Calculated properties

Pb5SSe2Te2 (Immm), neutral Se-on-Pb antisite (next to 2 S and 4 Te), 30-atom host supercell, chemical potentials taken from the elemental phases; r²SCAN+rVV10 (remark: doubtful: it includes the strain energy of another functional's geometry); E_f: 1.8 eV
La5Co2Ge (Fmmm), neutral Ge vacancy, 32-atom cell, from the pure elements; r²SCAN+rVV10; E_f: 2.7 eV
Hf4SSe5Te2 (P3m1), neutral Te-on-Se antisite (site 2 of 5), 36-atom cell, from the pure elements; HSE06+D3(BJ) (remark: doubtful: it includes the strain energy of another functional's geometry); E_f: 0.8 eV
GaNb4C2P (P-6m2), neutral C vacancy, 32-atom host supercell, chemical potentials taken from the elemental phases; r²SCAN+rVV10+SOC (remark: doubtful: it includes the strain energy of another functional's geometry); E_f: 2.3 eV
AgNO3 (R-3c), neutral O vacancy, 30-atom cell, from the pure elements; LDA (remark: doubtful: it includes the strain energy of another functional's geometry); E_f: 1.6 eV
Pd-Au-Sn compound PdAu6Sn (P-6m2), neutral Au vacancy (site 2 of 2), 24-atom host supercell, chemical potentials taken from the elemental phases; r2SCAN; E_f: 0.4 eV
K2Li2PbO4 (potassium lithium lead oxide) (C2/m), neutral Li vacancy, 27-atom host supercell, chemical potentials taken from the elemental phases; PBEsol; E_f: 4.1 eV
Mg3In2SnO8 (magnesium indium tin oxide) (Cm), neutral Mg-on-In antisite (site 1 of 2), 28-atom host supercell, chemical potentials taken from the elemental phases; r2SCAN; E_f: 0.3 eV
NaSr2Ta3O9 (sodium strontium tantalum oxide) (P-3m1), neutral Ta vacancy (site 2 of 2), 30-atom host supercell, chemical potentials taken from the elemental phases; PBEsol (remark: doubtful); E_f: 5.7 eV
Pt8Ag (I4/mmm), neutral Pt vacancy (next to 10 Pt), 27-atom cell, Pt-rich; PBEsol; E_f: 1.6 eV
Ti7TaC4 (titanium tantalum carbide) (R3m), neutral C vacancy (next to 6 Ti), 24-atom host supercell, chemical potentials taken from the elemental phases; r2SCAN; E_f: 3.2 eV
AuAlS2 (gold aluminum sulfide) (R-3m), neutral Au vacancy, 64-atom host supercell, chemical potentials taken from the elemental phases; WC (remark: doubtful: it includes the strain energy of another functional's geometry); E_f: 1.0 eV